| crystal | symmetry | system | method | EA [eV] |
|---|---|---|---|---|
| Al5AsSb4 | Imm2 | (100) surface, 6.4 Å film | HSE12s+SOC | 4.87 |
| Bi2InS4I | No. 12 | (010) surface, film 7.9 angstroms in thickness | r2SCAN | 3.81 |